Calculated properties

compound; symmetry; case; functional; remark; result
Ba3MgO4; Pmmm; -; DFT-PBEsol; -; formation energy -2.34 eV per atom
orthorhombic Sc2Ni2Si; Immm, orthorhombic; -1.5% biaxial strain in the (001) plane; DFT-PBEsol; without LO-TO splitting; highest zone-center phonon 420 cm⁻¹